First-principles data

Compound, Space group, Case, Method, Remark, Result
monoclinic TaVO5, P21/m, "(010) facet, thickness t = 9.3 Å", HSEsol, -, theoretical Eg^dir 2.697 eV
hexagonal PbTi3, P63/mmc, "(0001) facet, thickness t = 9.4 Å", SevenNet-l3i5 (machine-learned potential), -, γ_surf 0.9 J/m²
orthorhombic ZrTi4N5, Immm, -, PET-MAD-S 1.6 (machine-learned potential), -, formation energy -1.9 eV per atom
trigonal In2AsSb, P3m1, -, PET-OMat-S+D3(BJ) (machine-learned potential), -, formation energy -0.1 eV per atom
Ti2SiGe, C2/m, "neutral Ge vacancy, 28-atom cell, from the pure elements", PET-OMat-S (machine-learned potential), doubtful: the cell's symmetry or starting geometry may have kept it from a lower structure, E_form 1.8 eV
PbSn3O4, Pmm2, "sheet, 2 layers", PBE+D3(BJ), -, avg. NN distance rNN 2.227 Å; vertical distance between the top and bottom atoms 7.335 Å; avg. interlayer spacing 4.908 Å
sinoite (disilicon dinitride oxide), -, "(010) facet, thickness t = 11.1 Å", PBE0@PBE, -, theoretical electronic band gap 5.3 eV
trigonal Cd4S3Se, P3m1, -, DFT-PBEsol, -, atomic volume 26 Å³/atom
tetragonal Fe2CoNi, P4/mmm, "(110) facet, thickness t = 8.1 Å", DFT (LDA), -, density of states N(E) averaged over approximately EF ± 0.2 eV 0.942 states/eV per atom; spin polarization around the Fermi energy -57.10 %; maximum site-projected spin moment 2.798 Bohr magnetons
orthorhombic WMoN, Imma, "(110) facet, thickness t = 5.9 Å", DFT-PBEsol, -, density of states N(E) averaged over approximately EF ± 0.2 eV 0.898 states/eV per atom
monoclinic Bi3SbSeTe5, Cm, -, DFT (LDA), doubtful: the gap is so narrow that the bands may be crossed or inverted, theoretical electronic band gap 0.1 eV
orthorhombic Li2Mg, Cmcm, -, MEAM (force field), -, atomic volume 21 Å³/atom